First-principles data

Calculations on a film of TiO2(110) [P42/mnm] on tetragonal HfSiO4(101), fit 3 with r2SCAN+rVV10 yield a work of separation of 0.888 J/m^2, a minimum distance across the interface d_min of 1.89 Å and an interfacial dipole shift of 0.607 eV.